* amorphous ternary oxide containing gallium and zinc in a mole ratio of 5 to 1, Ga atom (bonded to 4 O; 2.47 Å from the defect) at an O vacancy holding two H (charge +2; as one H on metal and a hydroxyl; the missing O was bonded to 3 Ga; nearest metals Ga at 1.8 Å, Ga at 1.8 Å, Ga at 2.5 Å, Ga at 3.3 Å and Ga at 3.4 Å): r²SCAN (remark: such values missed their lab check; a learned potential made the glass) quadrupole interaction constant C_Q of the ⁷¹Ga nucleus -20.7 MHz, asymmetry η_Q of the quadrupole coupling tensor 0.55
* gas-phase dissociative ionization e⁻ + Ti(SiH3)(NMe2)3 → Ti(SiH3)(NMe2)2 + NMe2⁺ (rearranged) + 2 e⁻: ωB97M-V//ωB97X-D3(BJ) (remark: not checked against measurements) thermochemical reaction threshold ΔE(0 K) 9.22 eV
* clean Ru(0001) surface, one impact of a neutral 50 eV Ar atom, incident along the normal, on a line that passes 0.77 Å from Ru at the top and 1.30 Å from Ru 2.0 Å below the top, slab at 0 K, depths below the host's highest atom, negative above it: r2SCAN molecular dynamics (remark: one trajectory, not a mean) lattice kinetic energy of the slab at time 0.8 fs 0.00 eV, lattice kinetic energy of the slab at time 5 fs 0.00 eV, lattice kinetic energy of the slab at time 9.2 fs 0.00 eV, lattice kinetic energy of the slab at time 13.4 fs 0.00 eV, lattice kinetic energy of the slab at time 17.8 fs 0.23 eV, lattice kinetic energy of the slab at time 22 fs 6.55 eV
* beta-Si3N4, (C_{Si} + Ti_{Si}) complex, net spin 0 μB at charge 0 and 1 μB at charge -1, in a metastable form at charge 0: DD-r2SCAN (0/−) level relative to the valence band maximum 3.45 eV, (0/−) level's depth below the conduction band minimum 3.50 eV
* shorted FeCAP made of (001)-oriented Pca21 HfO2 and Mo(110) electrodes, 8 cation planes thick, bcc Mo strained to fit the film, abrupt single-domain model, polarization counted from cubic fluorite, with 1/2 O removed and 1/2 N added for each outermost cation at its top interface, polarized away from the top interface: HSE06 band edges on the r2SCAN+rVV10 line-up (remark: this method missed its lab check) E_C − E_F at the interface that the polarisation points away from 2.52 eV, electron injection barrier at the electrode to which the polarization points 2.79 eV, E_F − E_V at the interface that the polarisation points away from 3.63 eV, hole barrier Φ_h at the interface with positive bound polarization charge 3.36 eV
* amorphous InGaZnO4, O atom (neighbours In at 2.06 Å (which has 4 O), In at 2.07 Å (4 O), In at 2.17 Å (6 O); 2.48 Å from the defect) at an O vacancy (charge +2; the missing O was bonded to 3 In; nearest metals In at 2.1 Å, In at 2.2 Å, In at 2.4 Å, Ga at 3.2 Å and In at 3.3 Å), 1 eV broadening, energy scale calibrated to ZnO's measured peak: r2SCAN with a full core hole (remark: such values missed their lab check; a learned potential made the glass) O K-edge absorption onset at a cross section of 0.25 Mb 531.19 eV, centroid energy of the O K-edge absorption spectrum between 528 and 548 eV 538.00 eV, O K-edge NEXAFS peak position (1st of 2) 532.4 eV, O K-edge XAS peak position (peak 2 of 2) 535.9 eV
* monoclinic (P21/c) ZrO2 with Sr on 6.25% of the cation sites and Nb on 12.5% of the cation sites, stress-free, one quasi-random Zr26Nb4Sr2O64 cell: DFT-LDA (remark: not checked against measurements) pseudocubic lattice parameter, shortest axis 5.098 Å, middle pseudocubic lattice parameter 5.193 Å, long-axis lattice parameter of the pseudocubic cell 5.228 Å
* an extra Rh atom in amorphous Ta3N5, charge +1, Fermi level at mid-gap, mean over cells' lowest sites: HSE06 on r2SCAN geometries (remark: not checked against measurements; a learned potential made the glass) insertion energy relative to an isolated Rh atom -5.06 eV